Simulation summary

| compound | symmetry | case | method | result |
|---|---|---|---|---|
| NiCoSi | Pmn21, no. 31 | - | PBE | unit cell dimension a 3.699 Å; b-axis length 4.957 Å; c lattice constant 7.076 Å; density 7.461 g/cm3; average nearest-neighbor distance 2.316 Å; minimum interatomic distance 2.304 Å |
| AlZrHf | Ima2, no. 46 | - | LDA | unit cell dimension a 5.190 Å; b-axis length 6.721 Å; c lattice constant 6.726 Å |
| MoWSe3Te | P3m1, no. 156 | arsenic at the tellurium position, 1 in 4 | rev-vdW-DF2 | unit cell dimension a 3.348 Å; c lattice constant 13.22 Å; ⟨dNN⟩ (dopant site, 3-fold coordination) 2.568 Å; relative change in volume per atom -1.302 % |
| dolomite-type CdMgC2O6 | - | aluminum at the carbon position, 1 in 8 | PBE | unit cell dimension a 4.890 Å; c lattice constant 15.90 Å; ⟨dNN⟩ (dopant site, 3-fold coordination) 1.725 Å; relative change in volume per atom 2.178 % |
| CrSi2-type TaGe2 | - | zinc at the germanium position, 16.7% Zn | PBEsol | unit cell dimension a 4.914 Å; c lattice constant 6.782 Å; ⟨dNN⟩ (dopant site, 10-fold coordination) 2.769 Å; relative change in volume per atom -0.490 % |
| La2MnFeSn2 | P-4m2 | - | PBE | unit cell dimension a 4.630 Å; c lattice constant 7.161 Å; density 6.771 g/cm3; average nearest-neighbor distance 2.899 Å; average distance between Fe and its 4 nearest neighbours 2.754 Å |
| GeSi9 | R3m, no. 160 | gallium at the silicon position (site 5 of 9), 1 in 36 | r2SCAN | unit cell dimension a 3.863 Å; c lattice constant 47.42 Å; ⟨dNN⟩ (dopant site, 4-fold coordination) 2.394 Å; relative change in volume per atom 0.363 % |
| Ge3Si3N8 | R3, no. 146 | oxygen at the nitrogen position (next to 2 Ge and 1 Si), 1 in 16 | PBE | unit cell dimension a 9.492 Å; c lattice constant 5.818 Å; ⟨dNN⟩ (dopant site, 3-fold coordination) 1.930 Å; relative change in volume per atom 1.580 % |
| Al2GaScN4 | Pm, no. 6 | zirconium at the scandium position, under +3% of biaxial strain in the (010) plane ({11-20} on the underlying hexagonal axes), 1 in 4 | PBEsol | unit cell dimension a 5.293 Å; b-axis length 3.160 Å; c lattice constant 5.767 Å; ⟨dNN⟩ (dopant site, 4-fold coordination) 2.105 Å; relative change in volume per atom 0.026 % |
| C54 TiSi2 | Fddd, no. 70 | vanadium at the titanium position, 25% V | r2SCAN | unit cell dimension a 4.730 Å; b-axis length 8.145 Å; c lattice constant 8.463 Å; ⟨dNN⟩ (dopant site, 10-fold coordination) 2.623 Å; relative change in volume per atom -2.925 % |
| MoTaS2Se2 | P3m1, no. 156 | chlorine at the sulfur position (next to 3 Mo), under -1.5% of biaxial strain in the (0001) plane, 25% Cl | PBE+D3(BJ) | unit cell dimension a 3.241 Å; ⟨dNN⟩ (dopant site, 3-fold coordination) 2.544 Å; relative change in volume per atom 0.233 % |
| NiBr2 | - | sulfur at the bromine position in a sheet, 1 in 24 | r2SCAN | unit cell dimension a 3.644 Å; thickness between the outermost atoms 2.948 Å; ⟨dNN⟩ (dopant site, 3-fold coordination) 2.291 Å; relative change in area per atom -1.182 % |